formula; symmetry; case; method; remark; result
InAl3P4; I-42m; -; r2SCAN; without LO-TO splitting; highest-frequency Γ mode without LO–TO splitting 448 cm^-1
GeSe₂ (germanium diselenide); R-3m; fixed HfSe₂ cell; rVV10; -; "mean density of states in a window of roughly ±0.2 eV centred on EF 0.689 states/eV per atom; average Fermi velocity 2.899 10⁵ m/s"
GaAu₂Zr₃; P4/mmm; -; LDA; -; formation energy per atom -0.60 eV atom⁻¹
TaMo5; P2/m; +2% uniaxial strain along [100], other dimensions held; EAM (force field); -; lowest ω_opt(Γ) (< 0 if imaginary) 136.7 cm^-1